The (110) surface of zinc-blende GaBi (space group F-43m) (9.0 Å film) was studied in PBE, where its electron affinity equals 3.91 eV.
An ultrathin sheet of BiSbS3 (space group R3m) (N = 2 layers) was studied in PBE+D3(BJ) (remark: doubtful), where its ionization potential equals 5.81 eV.
The neutral point defect V_Ti (site 1 of 3) in Mo4Ti4C5 (space group Cm) (26 atoms per supercell) was studied in PBE, where its density of states within about 0.4 eV of the Fermi level equals 0.557 states/eV per atom.
Within RPBE, a (001)-oriented surface of germanium (13.0 Å thick hydrogen-passivated film) is found to have an electron affinity of 3.85 eV.
A (010)-oriented surface of ReW3 (space group Immm) (8.9 Å slab) was studied in LDA (remark: doubtful: it includes the strain energy of another functional's geometry), where its surface energy equals 3.59 J/m2.
Within mBJ, Li3Na5O4 (space group P-43m) (remark: doubtful) is found to have a hole mass (harmonic mean over directions) of 3.106 m_e.
Within PBE, a (0001)-oriented surface of tin(IV) oxide (space group P3_221) (12.8 Å slab) is found to have a surface energy of 0.32 J/m2.
Within LDA, hafnium germanate (space group Pc) (remark: doubtful: it includes the strain energy of another functional's geometry) is found to have a formation energy of -2.96 eV/atom.